{"formula": "orthorhombic LiLaRhSi2 (lithium lanthanum rhodium silicide)", "sg": "F222, orthorhombic", "xc": "r2SCAN+SOC", "DOS near EF (about ±0.4 eV) [states/eV per atom]": 0.549}
{"formula": "rhombohedral W7Cr6 intermetallic", "sg": "R-3m, rhombohedral", "xc": "DFT-r2SCAN", "DOS near EF (about ±0.4 eV) [states/eV per atom]": 0.950}
{"formula": "hexagonal WAl5 intermetallic", "sg": "P6_322, hexagonal", "case": "point defect Re_W, with 12.5% rhenium", "xc": "DFT-HSE06", "DOS near EF (about ±0.4 eV) [states/eV per atom]": 0.166}
{"formula": "monoclinic Pt5Ag3 intermetallic", "sg": "Cm, monoclinic", "xc": "HSE03", "DOS near EF (about ±0.4 eV) [states/eV per atom]": 0.597}
{"formula": "Fe2Co3Ge", "sg": "P-3m1", "case": "Ni substituting for Fe (site 2 of 3), 1 in 12", "xc": "mBEEF", "DOS near EF (about ±0.4 eV) [states/eV per atom]": 0.379, "near-EF spin polarization [%]": -16.20, "M_tot per cell [μ_B]": 61.38, "largest local spin magnetic moment μ_spin [μ_B]": 3.068}
{"formula": "cubic Na16Ba6N (sodium barium nitride)", "sg": "Im-3m, cubic", "case": "neutral point defect Ba_i, 46-atom simulation cell", "xc": "DFT (LDA)", "DOS near EF (about ±0.4 eV) [states/eV per atom]": 0.770}
{"formula": "trigonal Ca2Pd4InSn intermetallic", "sg": "P-3m1, trigonal", "case": "neutral point defect Ca_Sn, 32-atom simulation cell", "xc": "TM", "DOS near EF (about ±0.4 eV) [states/eV per atom]": 0.475}
{"formula": "cubic MgRh2 intermetallic", "sg": "Fd-3m, cubic", "case": "point defect Pt_Rh, 1/16 substitution", "xc": "DFT-HSE06", "DOS near EF (about ±0.4 eV) [states/eV per atom]": 0.552}
{"formula": "La2AsTe", "sg": "P4/mmm", "case": "neutral Te interstitial, 32-atom cell", "xc": "DFT-HSE06", "DOS near EF (about ±0.4 eV) [states/eV per atom]": 0.312}
{"formula": "triclinic AuCuSn2 intermetallic", "sg": "P1, triclinic", "case": "neutral point defect Cu_i, 24-atom simulation cell", "xc": "DFT-PBEsol", "DOS near EF (about ±0.4 eV) [states/eV per atom]": 0.365}
{"formula": "Y3Zn", "sg": "P4/mmm", "xc": "DFT-HSE06", "DOS near EF (about ±0.4 eV) [states/eV per atom]": 0.982}
{"formula": "rhombohedral K8Na3Tl13 intermetallic", "sg": "R-3m, rhombohedral", "case": "neutral point defect Na_Tl (next to 4 K, 2 Na and 6 Tl), 24-atom simulation cell", "xc": "HLE17", "DOS near EF (about ±0.4 eV) [states/eV per atom]": 0.425}
{"formula": "HfIrRhSn", "sg": "I-4m2", "case": "Zr substituting for Hf, 1 in 8", "xc": "mBEEF", "remark": "doubtful", "DOS near EF (about ±0.4 eV) [states/eV per atom]": 0.360}
{"formula": "D03-ordered triiron aluminide", "xc": "TASK", "DOS near EF (about ±0.4 eV) [states/eV per atom]": 0.694, "near-EF spin polarization [%]": -57.91, "largest local spin magnetic moment μ_spin [μ_B]": 2.752, "experimental value": "ordered moment 1.46 μB (D03, for Fe, 298 K, A site, neutron diffraction)"}
{"formula": "monoclinic Hf4Zr3N7 (hafnium zirconium nitride)", "sg": "C2/m, monoclinic", "case": "neutral point defect O_i, 42-atom simulation cell", "xc": "DFT-HSE06", "DOS near EF (about ±0.4 eV) [states/eV per atom]": 0.250}
{"formula": "Ir2ZnAl", "sg": "P4/mmm", "xc": "DFT-PBEsol", "DOS near EF (about ±0.4 eV) [states/eV per atom]": 0.305, "isotropic shear modulus μ (Hill approximation) [GPa]": 120.7, "modulus of elasticity (Hill average) [GPa]": 310.7, "elastic stiffness c11 [GPa]": 379.6, "elastic stiffness c12 [GPa]": 174.8, "elastic stiffness c13 [GPa]": 177.3}
{"formula": "Ru4Rh3", "sg": "P63/m", "case": "neutral Rh-on-Ru antisite (next to 5 Rh and 7 Ru), 28-atom cell", "xc": "HSE12s", "DOS near EF (about ±0.4 eV) [states/eV per atom]": 0.861}
{"formula": "B2 PdAl", "sg": "Pm-3m, cubic", "case": "point defect Ga_Pd, with 6.25% gallium", "xc": "r2SCAN+SOC", "DOS near EF (about ±0.4 eV) [states/eV per atom]": 0.286}
{"formula": "cubic BaRuIn3 intermetallic", "sg": "Pm-3m, cubic", "case": "neutral point defect Vac_In, 40-atom simulation cell", "xc": "r2SCAN+SOC", "DOS near EF (about ±0.4 eV) [states/eV per atom]": 0.561}
{"formula": "orthorhombic AgAu3Al2 intermetallic", "sg": "Amm2, orthorhombic", "xc": "WC", "DOS near EF (about ±0.4 eV) [states/eV per atom]": 0.229}
{"formula": "tetragonal NbSiSb", "sg": "P4/nmm, tetragonal", "xc": "LDA (VWN)", "DOS near EF (about ±0.4 eV) [states/eV per atom]": 0.238}
{"formula": "cubic ZrTaCo4 intermetallic", "sg": "F-43m, cubic", "case": "point defect Y_Zr, 1/4 substitution", "xc": "r2SCAN+rVV10", "DOS near EF (about ±0.4 eV) [states/eV per atom]": 1.002, "near-EF spin polarization [%]": -0.67, "M_tot per cell [μ_B]": 19.13, "largest local spin magnetic moment μ_spin [μ_B]": 1.443}
{"formula": "tetragonal La7Bi3N2 (lanthanum bismuth nitride)", "sg": "I4/mmm, tetragonal", "case": "point defect P_Bi (9-fold site), 1/6 substitution", "xc": "DFT-PBEsol", "DOS near EF (about ±0.4 eV) [states/eV per atom]": 0.779}
{"formula": "orthorhombic V12Al3Sn intermetallic", "sg": "Pmmm, orthorhombic", "case": "neutral point defect Va_Al (site 1 of 2), 32-atom simulation cell", "xc": "DFT-HSE06", "DOS near EF (about ±0.4 eV) [states/eV per atom]": 0.853}